Calculated properties

Al$_3$P$_2$As (P3m1, trigonal), +1.6% (0001) biaxial strain; DFT-LDA; electron band mass 0.32 m₀
ZrTiI8 (P2); PBE+D3(BJ) (remark: doubtful); electron band mass 2.56 m₀
YSc2InN4 (I-4m2); GGA-PBE; electron band mass 0.31 m₀
InGaSSe (R3m), +3% uniaxial strain along [11-20], other dimensions held; r²SCAN+rVV10; electron band mass 0.14 m₀
ZrPCl (P$\bar{4}$m2, tetragonal), under 0.5 GPa pressure; vdW-DF-cx; electron band mass 0.22 m₀
Li2TiWO6 (R3); mBJ (remark: doubtful); electron band mass 1.81 m₀
RbAlSiO$_4$ (P6$_3$, hexagonal); GGA-PBEsol; electron band mass 0.46 m₀
ordered In$_{0.5}$Ga$_{0.5}$S, sheet; rSCAN; electron band mass 0.23 m₀
ordered Hf$_{0.5}$Zr$_{0.5}$S$_2$, sheet, +6% in-plane biaxial strain; GGA-PBE (remark: doubtful: the result may have an error that comes from the set-up or the analysis); electron band mass 0.62 m₀
Si$_3$TiO$_8$ (P$\bar{4}$3m, cubic); GGA-PBEsol (remark: doubtful); electron band mass 1.61 m₀
ordered GaSe$_{0.5}$S$_{0.5}$, sheet, +1% uniaxial strain along the shortest lattice vector; PW91; electron band mass 0.19 m₀
ordered Mg$_{0.5}$Cd$_{0.5}$S$_{0.5}$Se$_{0.5}$ (P3m1, trigonal), uniaxially strained by +3.6% along [11$\bar{2}$0]; GGA-PBE; electron band mass 0.17 m₀
Sn$_2$ScTaO$_6$ (Fm$\bar{3}$m, cubic), under 10 GPa pressure; r²SCAN; electron band mass 0.26 m₀
NiPSe$_3$ (R3, rhombohedral), +1.5% (0001) biaxial strain; r²SCAN+rVV10; electron band mass 1.38 m₀
ordered Mg$_{0.5}$Cd$_{0.5}$SnO$_3$ (R3, rhombohedral), +2% (0001) biaxial strain; GGA-PBE; electron band mass 0.21 m₀
Sc$_2$O$_3$ (C2/m, monoclinic), uniaxial [001] strain of -3.6%, laterally clamped; GGA-PBEsol; electron band mass 3.05 m₀
ordered In$_{0.5}$Sc$_{0.5}$N (P3m1, trigonal), with the lattice vectors of InGaN$_2$; GGA-PBE; electron band mass 0.24 m₀
LaCu$_2$AlO$_4$ (C2/m, monoclinic), under 2.5 GPa pressure; GGA-PBEsol; electron band mass 0.53 m₀
ordered In$_{0.5}$Ga$_{0.5}$N (P3m1, trigonal); r²SCAN; electron band mass 0.08 m₀
ZnInGaTe$_4$ (C2, monoclinic), (001) plane strained biaxially by +3%, remaining dimensions unchanged; GGA-PBEsol (remark: doubtful: it relaxed to a cell whose proportions differ from the given one's by over 8%); electron band mass 0.09 m₀
TiGeSi$_2$O$_8$ (P3m1, trigonal); r²SCAN (remark: doubtful); electron band mass 4.88 m₀
ordered Sn$_{0.2}$Si$_{0.8}$C (R3m, rhombohedral), -1.5% (0001) biaxial strain; GFN1-xTB (tight binding); electron band mass 0.66 m₀
LaScAl$_2$O$_6$ (P$\bar{3}$m1, trigonal); GGA-PBEsol; electron band mass 0.40 m₀
Ca$_3$F$_2$Br$_4$ (I4/mmm, tetragonal); DFT-LDA; electron band mass 0.58 m₀